Within PBE+D3(BJ), orthorhombic NbWS3Te (space group Pmm2) (+2.4% axial strain in the [001] direction) (remark: doubtful) is found to have a DOS near E_F (about ±0.4 eV) of 0.442 states/eV per atom. hexagonal Pd8In3Bi (space group P-6m2) was studied in PBE, where its DOS near E_F (about ±0.4 eV) equals 0.457 states/eV per atom. Within PBE, HfVN2 (space group P4/mmm) (no spin) is found to have a DOS near E_F (about ±0.4 eV) of 0.726 states/eV per atom. Within r2SCAN+rVV10, orthorhombic WRe3O12 (space group Pmm2) (remark: doubtful) is found to have a DOS near E_F (about ±0.4 eV) of 0.302 states/eV per atom. monoclinic ordered WSe0.5Te1.5 (space group Pm) (+3% axial strain in the [010] direction) was studied in rev-vdW-DF2, where its DOS near E_F (about ±0.4 eV) equals 0.278 states/eV per atom, its E_strained − E_unstrained equals 7.305 meV per atom and its axial stress under uniaxial loading (tensile positive) equals 3.124 GPa. Within LDA, monoclinic ordered In1.5Al0.5BN3 (space group Cm) is found to have a DOS near E_F (about ±0.4 eV) of 0.079 states/eV per atom. Within PBEsol, cubic Ba4As3 (space group I-43d) (remark: doubtful) is found to have a DOS near E_F (about ±0.4 eV) of 0.659 states/eV per atom. Within PBE+D3(BJ), orthorhombic PdSbI (space group Pca21) ((001)-plane biaxial strain: -1.5%) is found to have a DOS near E_F (about ±0.4 eV) of 0.516 states/eV per atom, an E_strained − E_unstrained of 2.648 meV per atom and a mean in-plane normal stress in the tension-positive convention of -1.263 GPa.